Computed values

| formula | symmetry | method | remark | energy of mixing from Cd2ZnSe3 and Hg2ZnSe3 in the Imm2 structure [meV/atom] |
|---|---|---|---|---|
| Cd₃HgZn₂Se₆ | P1 | vdW-DF-C09 | doubtful: it includes the strain energy of another functional's geometry | 0.615 |
| CdHg₃Zn₂Se₆ | P1 | HSE06 | doubtful: it includes the strain energy of another functional's geometry | 0.385 |